When the (010) face of Ag₃Au (C2/m, no. 12) (5.7 Å slab) is calculated with r2SCAN meta-GGA, the mean nearest-neighbor separation is 2.788 Å, the slab thickness between the outermost nuclei is 4.175 Å and the shortest interatomic distance d_min is 2.771 Å.
We ran N12-SX on the (001) face of antiferroelectric KCN (15.8 Å slab) (remark: doubtful: it includes the strain energy of another functional's geometry) and found that its surface energy per unit area is 0.30 J/m2.
When N substituting for O in anti-CdI2-type Ti2O (P-3m1) (1 in 9) is calculated with r2SCAN meta-GGA, the lattice parameter a is 2.960 Å, the c-axis lattice parameter is 4.796 Å, the average distance from the impurity site to the 6 nearest atoms is 2.096 Å and the relative change in mean atomic volume is 0.187 %.
When a Te-on-Br substitution in CuLi₄NBr₂ (Immm, no. 71) (1-in-10 replacement) is calculated with HSE06 hybrid DFT (remark: doubtful: it includes the strain energy of another functional's geometry), the ΔE_sub is 2.13 eV.
We ran DFT (PBEsol) on InZrSeS (R3m, no. 160) (remark: without LO-TO splitting) and found that its highest optical phonon frequency at Γ is 303 1/cm.
When a sheet of HfZrS2Te2 (Cm) (2 layers) is calculated with HSE06+D3(BJ), the calculated E_gap is 0.39 eV.
When a neutral Mg-on-Ca antisite defect (site 2 of 3) in MgCa₅ (P6̄m2, no. 187) (24-atom supercell) is calculated with r2SCAN+D3(BJ), the N(E) within ~0.4 eV of EF is 1.042 states/eV per atom.
When a Pb-on-Ti substitution in FeB-type TiB (12.5% Pb doping) is calculated with r2SCAN meta-GGA, the N(E) within ~0.4 eV of EF is 0.458 states/eV per atom.
When Ta4NiP (P4/mcc) is calculated with r2SCAN meta-GGA, the volume is 15.4 Å3/atom.
We ran r2SCAN meta-GGA on the (112̄0) face of Zn₂Au₂LaMg (P3̄m1, no. 164) (8.9 Å slab) and found that its mean nearest-neighbor separation is 2.718 Å, its slab thickness between the outermost nuclei is 6.931 Å and its shortest interatomic distance d_min is 2.545 Å.
We ran r2SCAN+D3(BJ) on a neutral In-site vacancy (next to 2 As and 2 N) in Al₂In₂NAs₃ (Amm2, no. 38) (32-atom supercell) and found that its N(E) within ~0.4 eV of EF is 0.320 states/eV per atom.
When the (112̄0) face of HfTeH₂ (R3m, no. 160) (8.9 Å slab) is calculated with DFT (PBEsol), the calculated direct band gap is 0.764 eV.
We ran r2SCAN+SOC on a Pt-on-Nb substitution in AlNb₂C MAX phase (P6₃/mmc, no. 194) (1-in-16 replacement) and found that its ΔE_sub is 2.09 eV.
We ran optB86b-vdW on a neutral Nb-site vacancy in ordered Ta₀.₅Nb₀.₅As (Imm2, no. 44) (biaxial ε∥ = -2.4% on (001) ≡ {001}_tet, 36 atoms/cell) and found that its calculated gap between the highest occupied and lowest unoccupied levels is 0.000 eV.
When TiIrGe (Pnma) is calculated with SevenNet-l3i5 (machine-learned potential), the volume is 15.6 Å3/atom.
When Al₅InSbAs₅ (Pm, no. 6) is calculated with PET-MAD-S 1.6 (machine-learned potential), the volume is 24.8 Å3/atom.